- gas-phase dissociative ionization e⁻ + LaH(tBu)2 → LaH(tBu)⁺ (rearranged) + tBu + 2 e⁻: B2GP-PLYP-D3(BJ)//ωB97X-D3(BJ) (remark: not checked against measurements) thermochemical reaction threshold ΔE(0 K) 7.30 eV
- gas-phase dissociative ionization e⁻ + WO2(OMe)2 → WO2(OMe) + OCH3⁺ (rearranged) + 2 e⁻: CCSD(T)//ωB97X-D3(BJ) (remark: not checked against measurements) thermochemical reaction threshold ΔE(0 K) 11.78 eV
- gas-phase ion-pair formation e⁻ + AlMe2(iPr-amd) → AlMe2⁺ + iPr-amd⁻ + e⁻, iPr-amd: N,N'-diisopropylacetamidinato: B2GP-PLYP-D3(BJ)//ωB97X-D3(BJ) (remark: not checked against measurements) thermochemical reaction threshold ΔE(0 K) 9.47 eV
- the gas-phase dissociative ionization e⁻ + Te(NH2)(NHtBu) → Te(NH2) + NHtBu⁺ (rearranged) + 2 e⁻: B2GP-PLYP-D3(BJ)//ωB97X-D3(BJ) (remark: not checked against measurements) thermochemical reaction threshold ΔE(0 K) 7.07 eV
- gas-phase dissociative electron attachment e⁻ + Sc(allyl)3 → Sc(allyl)2 + allyl⁻: r²SCAN-D4//ωB97X-D3(BJ) (remark: not checked against measurements) thermochemical reaction threshold ΔE(0 K) 2.46 eV
- gas-phase ion-pair formation e⁻ + InCl3(NHMe2) → InCl2(NHMe2)⁺ + Cl⁻ + e⁻: CCSD(T)//ωB97X-D3(BJ) (remark: not checked against measurements) thermochemical reaction threshold ΔE(0 K) 7.32 eV
- gas-phase dissociative ionization e⁻ + Co(tBu-dad)2 → Co(tBu-dad)⁺ + tBu-dad + 2 e⁻, tBu-dad: 1,4-di-tert-butyl-1,4-diazabutadiene: PBE0-D3(BJ)//ωB97X-D3(BJ) (remark: not checked against measurements) thermochemical reaction threshold ΔE(0 K) 8.77 eV
- gas-phase dissociative ionization e⁻ + Co(CO)2(NO)(PMe3) → Co(CO)2(NO) + PMe3⁺ + 2 e⁻: PBE0-D3(BJ)//ωB97X-D3(BJ) (remark: not checked against measurements) thermochemical reaction threshold ΔE(0 K) 9.38 eV